When Lu$_4$HfZrN$_6$ (space group C2/m, #12) is calculated with SevenNet-l3i5 (machine-learned potential), the aggregate shear-wave velocity V$_S$ is 3.289 km/s and the Debye temperature derived from elastic moduli is 465.3 K.
When Ti$_6$In$_2$O (space group P4/mmm, #123) is calculated with r2SCAN, the heat of formation is -0.8 eV/atom.
When TaW$_3$Mo$_4$ (space group Pmmm, #47) (+1.5% biaxial strain in the (100) plane) is calculated with r2SCAN (remark: without LO-TO splitting), the highest Γ-point phonon frequency is 251 1/cm.
We ran r2SCAN on BN (space group F-43m) (+2.4% biaxial strain in the (110) plane, other dimensions held) and found that its nearest-neighbor distance averaged over all atoms is 1.576 Å, its d$_{min}$(B–first shell) is 1.576 Å and its maximum distance from B to its first-shell neighbors is 1.603 Å.
We ran PBEsol on LaAgMoWO$_8$ (space group I$\bar{4}$, #82) and found that its mean clamped-ion dielectric constant is 4.858, its direction-averaged n(0) is 2.204 and its optical anisotropy Δn (n$_e$ − n$_o$) is -0.021.
When SrNa$_6$F$_8$ (space group R$\bar{3}$, #148) (on the lattice of SrAg6F8) is calculated with mTASK, the calculated band gap is 10.4 eV.
When ZnInAsSe (space group R3m, #160) (+0.5% biaxial strain in the (0001) plane) is calculated with HSE06, the unit cell dimension a is 4.222 Å, the unit cell dimension c is 20.35 Å, the volumetric mass density is 5.297 g cm⁻³, the nearest-neighbor distance averaged over all atoms is 2.513 Å, the d$_{min}$(As–first shell) is 2.447 Å and the maximum distance from As to its first-shell neighbors is 2.591 Å.
We ran r2SCAN+SOC on Sr2SeF2 (space group I4/mmm) (remark: doubtful) and found that its harmonic average of the effective mass of holes over crystal directions is 0.780 m₀.
We ran PET-OMat-S (machine-learned potential) on ScRhNiGa (space group F$\bar{4}$3m, #216) and found that its atomic volume is 15 A^3/atom.
We ran optPBE-vdW on CaAu$_2$Si$_2$ (space group I4/mmm, #139) and found that its heat of formation is -0.5 eV/atom.
When Li$_2$AgPO$_4$ (space group I$\bar{4}$2m, #121) is calculated with PBEsol, the incompressibility is 78 GPa.
When In$_4$AsPSb$_2$ (space group Cm, #8) (+3.6% shear strain between [010] and [100]) is calculated with optB88-vdW, the energy difference ΔE with respect to the unstrained lattice is 2.146 meV atom⁻¹ and the shear stress is 0.600 GPa.